| Formula | Symmetry | System | Theory | Remark | Result |
|---|---|---|---|---|---|
| methylated amorphous SiO2 (a model of SiOCH), with 2.8 Si-CH3 and 1.4 OH per nm² | - | reaction [CHO2]* + Ru(tmm)(CO)3 → [CHO2]Ru(tmm)(CO)2* + CO (Ru(tmm)(CO)3 = tricarbonyl(trimethylenemethane)ruthenium) at a full inhibitor layer of HCOOH (bound by HCOOH + OH* → CHO2* + H2O; 1.4 per nm²), less one molecule per cell,, 1.45 nm² cell, gas at 10 Pa | transition-state theory on rev-vdW-DF2//r2SCAN+rVV10 | not checked against measurements; from a constrained structure, not a true saddle; one patch of a glass that a learned potential made; the slab may have a lower form; with estimated vibrations | log10 of the rate constant from the adsorbed state in s⁻¹ at 250 °C -5.0 |
| bare ruthenium(0001) | - | reaction HfI4 → HfI4* (between the inhibitors) at a full inhibitor layer of butanal (bound by butanal → C4H7O* + ½ H2; 3.8 per nm²), slab cell with a surface area of 1.57 nm² | rev-vdW-DF2//r2SCAN+rVV10 | not checked against measurements; the inhibitors move aside, over an unknown barrier | reaction energy with the products still adsorbed, referenced to the separated reactants -2.14 eV |
| bare TiN(100) | - | reaction PhCOOH → C7H5O2* + H* (by O-H scission, with the H going to the surface's N; PhCOOH = benzoic acid), 1.16 nm² cell, gas at 10 Pa | transition-state theory on r2SCAN+rVV10 | this method missed its lab check on sticking probabilities; a structure isn't fully relaxed; the path was followed in a higher electronic state | Arrhenius activation energy E_a with the adsorbed state as initial state, T = 250 °C 0.20 eV; log10 of the prefactor of the reaction from the adsorbed state in s⁻¹ at 250 °C 12.9; log10 of the rate constant from the adsorbed state in s⁻¹ at 250 °C 11.0; log k_b (base 10, backward reaction, s⁻¹) at 250 °C 7.6; log10(r_fwd / s⁻¹) per site at 250 °C, reverse reaction neglected 4.3 |
| monoclinic HfO₂ | P2₁/c | Bi substituting for Hf, spin-polarized, total moment 1 μB at charge state 0 and 0 μB at charge state -1 | DD-r2SCAN | one charge is never the lowest (negative U); the host also self-traps holes; such barriers missed their lab check, and real ones can be far lower | classical thermal barrier for hole capture from the 1D configuration-coordinate model, starting charge state -1 0.73 eV; hole capture barrier from Marcus theory (initial charge state -1) 0.52 eV |